{"compound": "MnAu6Ag2", "space_group": "C2/m", "system": "-1.2% biaxial strain in the (100) plane", "method": "r²SCAN", "near-Fermi-level density of states (DOS, window half-width ≈ 0.2 eV) [states/eV per atom]": 0.267, "near-EF spin polarization [%]": 3.91, "largest single-site spin moment (m_max) [μ_B]": 4.392, "ΔE vs. the undeformed cell [meV per atom]": 2.438, "mean in-plane stress σ∥ (positive = tensile) [GPa]": -1.877}